Computed values

Crystal & Space group & Method & Remark & Magnetization M [μB/atom] \\
\hline
HfLa₂O₄ & No. 25 & r²SCAN & - & 0.1 \\
SiB₂O₅ & No. 40 & r²SCAN & - & 0.0 \\
Sc₅C₂ & No. 166 & r²SCAN & the magnetic order is undecided & 0.0 \\
Cr2Mo2Te5 & P-1 & r²SCAN+rVV10 & the magnetic order is undecided & 0.7 \\
BeCrV₅Nb₂B₄ & No. 124 & r²SCAN & - & 0.0 \\
GeTaO₄ & No. 74 & r²SCAN & - & 0.0 \\
ZrIn₂BaSe₆ & No. 11 & r²SCAN & - & 0.0 \\
Li8SiSe6 & I-4 & HSEsol & - & 0.0 \\
HgSn2SbAs & Imma & r²SCAN+rVV10 & - & 0.0 \\
VMg₂Se₄F & No. 12 & r²SCAN+rVV10 & the magnetic order is undecided & 0.3 \\
MnBa₂F₇ & No. 15 & r²SCAN+U & the magnetic order is undecided & 0.4 \\
IrSi₂ & No. 225 & r²SCAN & - & 0.0 \\
SnAs₂Te₄ & No. 166 & r²SCAN+rVV10 & - & 0.0 \\
AlGa₂Ho₄Si₂ & No. 12 & r²SCAN & 4f moments left out & 0.0 \\
ScTaO₇S & No. 15 & r²SCAN+rVV10 & - & 0.0 \\
Mg₃CaTe₄ & No. 166 & r²SCAN+rVV10 & - & 0.0 \\